{"compound": "TlCrVI6(11-20) slab", "space_group": "P312", "system": "3.5 Å film", "method": "HISS", "remark": "doubtful: a label or description may not fit the structure that was computed", "ionization potential (IP) [eV]": 6.9}
{"compound": "PbO2", "space_group": "Pnma", "system": "(001) surface, 11.3 Å film", "method": "LDA", "ionization potential (IP) [eV]": 7.9}
{"compound": "RaSb2O6(10-11) slab", "space_group": "P-31m", "system": "11.0 Å film", "method": "LDA", "ionization potential (IP) [eV]": 7.0}
{"compound": "In3Ga2PSb4(0 1 0) slab", "space_group": "Imm2", "system": "8.8 Å film", "method": "r²SCAN", "ionization potential (IP) [eV]": 4.6}
{"compound": "Rb2TlBr3", "space_group": "Immm", "system": "(001) surface, 7.2 Å film", "method": "HSE06", "ionization potential (IP) [eV]": 5.3}
{"compound": "Hf3N4 (hafnium(IV) nitride)", "space_group": "R-3m", "system": "(11-20) facet, 8.5 Å film", "method": "PBEsol", "ionization potential (IP) [eV]": 3.4}
{"compound": "Ga4NP2Sb", "space_group": "P3m1", "system": "(11-20) surface, 5.7 Å film", "method": "r²SCAN", "ionization potential (IP) [eV]": 5.2}
{"compound": "Ca2CdO3(10-10) slab", "space_group": "P-3m1", "system": "11.7 Å film", "method": "HSEsol", "ionization potential (IP) [eV]": 4.1}